Ni4Ag2Si7 (C2/m, #12) by r²SCAN → interband ε2 averaged over 800–2500 nm 31
TiMoAs (P-62m, #189) by r²SCAN → interband ε2 averaged over 800–2500 nm 27
Ba8RhPt3 (R-3m, #166) by r2SCAN+rVV10 → interband ε2 averaged over 800–2500 nm 17
HfNbGe2Sb2 (P4mm, #99) by r²SCAN → interband ε2 averaged over 800–2500 nm 18